Simulation summary

## 4H-SiC, vacancy–selenium complex (V(Si)–Se(Si)), in the lowest form on its migration path
DD-r2SCAN results
remark: a rival form or path lies close; the supercell may bias an open shell's anisotropy; not checked against measurements
lowest principal value of the elastic dipole (positive if it expands the crystal) (charge +1, Fermi level at the valence band top): -25.8 eV
middle principal value of the elastic dipole (positive if it expands the crystal) (charge +1, Fermi level at the valence band top): -3.1 eV
highest principal value of the elastic dipole (positive if it expands the crystal) (charge +1, Fermi level at the valence band top): 5.2 eV